Simulation summary

y-Y2Si2O7, ε_biax = +1% in the (010) plane, all other strains zero by DFT (r2SCAN) -> electron effective mass m* 0.48 m_e
orthorhombic SiO2 (Ama2, No. 40) by mBJ -> electron effective mass m* 0.66 m_e [experiment: SiO2 (amorphous): electron mass 0.5 m_e (film, tunnelling effective mass, thermally grown thin oxide, Fowler-Nordheim tunnelling)]